{"compound": "Nb3Sb on amorphous Al2O3", "method": "r2SCAN with HSE06 band edges", "remark": "a learned potential made the glass; doubtful", "Schottky barrier height for holes [eV]": 4.31}
{"compound": "Zr3Ni/a-HfO2 interface", "method": "r2SCAN with HSE06 band edges", "remark": "a learned potential made the glass; doubtful", "Schottky barrier height for holes [eV]": 4.37}
{"compound": "a-Sc0.6Ga0.4O1.5/4H-SiC interface", "method": "r2SCAN with hybrid band edges", "remark": "a learned potential made the glass", "hole injection barrier [eV]": 2.17}
{"compound": "Ni3Zn/a-Al2O3 interface", "method": "r2SCAN with HSE06 band edges", "remark": "a learned potential made the glass; doubtful", "Schottky barrier height for holes [eV]": 4.06}
{"compound": "Ir3V/a-ZrO2 interface", "method": "r2SCAN with HSE06 band edges", "remark": "a learned potential made the glass; doubtful", "Schottky barrier height for holes [eV]": 3.36}
{"compound": "I4/mcm Ni2B(110) on Fm-3m PbS(111)", "method": "r2SCAN+rVV10 with HSE06 band edges", "remark": "this method failed a lab check: a barrier's change between two metals on one substrate", "Schottky barrier height for holes [eV]": 0.666}
{"compound": "a-Al0.8Dy0.2O1.5/GaN interface", "method": "r2SCAN with hybrid band edges", "remark": "a learned potential made the glass; 4f levels left out", "hole injection barrier [eV]": 1.34}
{"compound": "LaPt on amorphous Al2O3", "method": "r2SCAN with HSE06 band edges", "remark": "a learned potential made the glass; doubtful", "Schottky barrier height for holes [eV]": 4.94}
{"compound": "SrTa/a-HfO2 interface", "method": "r2SCAN with HSE06 band edges", "remark": "a learned potential made the glass; doubtful", "Schottky barrier height for holes [eV]": 4.64}
{"compound": "Cr3Mo on amorphous Al2O3", "method": "r2SCAN with HSE06 band edges", "remark": "a learned potential made the glass; doubtful", "Schottky barrier height for holes [eV]": 4.30}
{"compound": "TiTl/a-Al2O3 interface", "method": "r2SCAN with HSE06 band edges", "remark": "a learned potential made the glass; doubtful", "Schottky barrier height for holes [eV]": 4.47}
{"compound": "Ni3Ir/a-HfO2 interface", "method": "r2SCAN with HSE06 band edges", "remark": "a learned potential made the glass; doubtful", "Schottky barrier height for holes [eV]": 3.46}
{"compound": "Zr3Nb/a-Al2O3 interface", "method": "r2SCAN with HSE06 band edges", "remark": "a learned potential made the glass; doubtful", "Schottky barrier height for holes [eV]": 4.70}
{"compound": "In/a-SiO2 interface", "method": "r2SCAN with HSE06 band edges", "remark": "a learned potential made the glass; doubtful", "Schottky barrier height for holes [eV]": 5.39}
{"compound": "a-Zr0.8Ga0.2O1.63N0.18/4H-SiC interface", "method": "r2SCAN with hybrid band edges", "remark": "a learned potential made the glass", "hole injection barrier [eV]": 1.27}
{"compound": "Co3Ti/a-ZrO2 interface", "method": "r2SCAN with HSE06 band edges", "remark": "a learned potential made the glass; doubtful", "Schottky barrier height for holes [eV]": 3.82}